ωB97M-V/C-PCM//B3LYP-D4 run on hydrolysis of the Ge-Ge bond in Ge(GeH3)2F-GeH3 (a cluster model of germanium) in aqueous solution, direct mechanism in pure water, no adduct, 3 extra explicit H2O, alternative to the lowest-energy path found (remark: this method missed its lab check; ωB97M-V's barriers for Ge and SiGe are far above those from measured etch rates) finished: Gibbs energy barrier at 25 °C (largest rise from the reactants or any minimum reached first) = 164.4 kJ/mol
ωB97M-V//r2SCAN+rVV10 run on non-crystalline HfO2 with 6.7 surface OH groups per square nanometer, reaction OH* + PhPO3H2 → C6H6O3P* + H2O (with further changes of bonds; PhPO3H2 = phenylphosphonic acid), simulation cell cross-section 1.19 nm² (remark: not checked against measurements; one patch of a glass that a learned potential made; the gaseous product is hardly bound there) finished: reaction energy (from the separated reactants to the adsorbed products) = -1.96 eV
transition-state theory on rev-vdW-DF2//r2SCAN+rVV10 run on otherwise H-covered Si(001)-2×1, strained by +3.0% in its plane, reaction Cl* + H* → HCl(g) (recombinative desorption) at neighbouring atoms of two dimers in one row (Si-Cl and Si-H), 2.51 nm² cell (remark: r2SCAN+rVV10 missed its lab check on barriers; the products lie above the transition state) finished: log10 of the rate constant of crossing the barrier in s⁻¹ (400 °C) = -6.2, log10 of the rate constant of crossing the barrier in s⁻¹ (600 °C) = -1.5, log10 of the rate constant of crossing the barrier in s⁻¹ (800 °C) = 1.4, log10 of the rate constant of crossing the barrier in s⁻¹ (1000 °C) = 3.4
binary-encounter-Bethe (BEB) theory on Hartree-Fock orbitals with an ωB97M-V threshold run on gaseous FeOCl2, name: dichlorooxoiron (remark: not checked against measurements; its ionization threshold is unsure; Hartree-Fock's electronic state may differ from DFT's) finished: electron-impact ionization rate coefficient (Maxwellian electrons, kT = 2 eV) = 1e-16 m³/s, electron-impact ionization rate coefficient (Maxwellian electrons, kT = 3 eV) = 1.2e-15 m³/s, electron-impact ionization rate coefficient (Maxwellian electrons, kT = 5 eV) = 9.7e-15 m³/s, electron-impact ionization rate coefficient (Maxwellian electrons, kT = 10 eV) = 5.8e-14 m³/s
ωB97X-D3(BJ) run on intermediate minimum on the potential energy surface for the gas-phase ligand exchange Ti(CH3)Cl3 + AlH3 → TiHCl3 + AlH2(CH3), spin multiplicity 1, containing both the breaking and the forming bonds finished: entropy at 298 K and 1 bar relative to the separated reactants = -149.7 J/(mol K), Ti-Al distance (additional bond between the two reactants) = 2.80 Å, Ti-Al Mayer bond order (additional bond between the two reactants) = 0.32, H-Al distance (additional bond between the two reactants) = 2.01 Å, H-Al Mayer bond order (additional bond between the two reactants) = 0.13, total Hirshfeld charge on the first reactant's atoms = 0.04 e
optB88-vdW run on adsorbed WOCl4 on the clean (001) surface of C54-TiSi2, associative (non-dissociative) adsorption at 0.64 nm⁻² (remark: not checked against measurements; the thin slab distorts; the surface is metastable, as it has a lower form) finished: adsorption energy (negative if bound) = -5.63 eV
r²SCAN run on 4H-carborundum, magnesium-on-silicon substitution, minimum-energy configuration at every charge state (remark: not checked against measurements) finished: lowest principal value of the elastic dipole (positive if it expands the crystal) (charge -1, Fermi level at the valence band top) = 5.8 eV, middle principal value of the elastic dipole (positive if it expands the crystal) (charge -1, Fermi level at the valence band top) = 11.9 eV, highest principal value of the elastic dipole (positive if it expands the crystal) (charge -1, Fermi level at the valence band top) = 14.5 eV
HSE06 on r2SCAN geometries run on amorphous InGaZnO_x (In/Ga/Zn molar ratio 1/3/2), O atom (bonded to 1 Ga and 3 Zn; 3.20 Å from the defect) at an O vacancy (charge 0; the missing O was bonded to 1 In, 1 Ga and 2 Zn; nearest metals Ga at 1.5 Å, Zn at 1.5 Å, Zn at 2.3 Å, In at 2.7 Å and Ga at 3.4 Å) (remark: such values missed their lab check; a learned potential made the glass) finished: quadrupole coupling C_Q of ¹⁷O = 2.69 MHz
r2SCAN on HSE06 geometries run on rock-salt magnesium monoxide, carbon-on-oxygen substitution, charge -1, spin 1/2, about D3d symmetry, nucleus: Mg with 5 O at 2.10 to 2.17 Å and 1 C at 2.11 Å, 2.11 Å from the atom with the most spin, mean of 6 alike finished: quadrupole coupling eQVzz/h of ²⁵Mg = -11.5 MHz, net spin on the atom (in its Voronoi cell) = 0.026 electrons
r2SCAN+rVV10 run on clean Si0.5Ge0.5(001)-2×1, strained to the lattice of Si (−2.0%), reaction Si2H6(g) → Si2H5* + H* (dissociative adsorption) at the two atoms of one dimer (bare Ge and bare Ge), 2.36 nm² cell (remark: one random arrangement of the alloy) finished: length of the new Si-Ge bond in the product = 2.38 Å, length of the new H-Ge bond in the product = 1.54 Å
ωB97M-V//ωB97X-D3(BJ) run on the gas-phase ion-pair formation e⁻ + InMe(O2CH) → InMe⁺ + O2CH⁻ + e⁻ (remark: not checked against measurements) finished: thermochemical threshold energy at 0 K = 6.95 eV
r2SCAN+rVV10 run on non-crystalline SiO2 with 4.1 surface OH groups per square nanometer, reaction AcOH → OAc* + H* (by O-H scission, opening one of the surface's Si-O bonds; AcOH = acetic acid), simulation cell cross-section 1.45 nm² (remark: not checked against measurements; one patch of a glass that a learned potential made; the slab has a lower form) finished: reaction energy (from the separated reactants to the adsorbed products) = -0.92 eV